r2SCAN+rVV10 gives a 2D form of S2Se2SnZr (Pm, No. 6) (3 ML) a work function of 6.17 eV.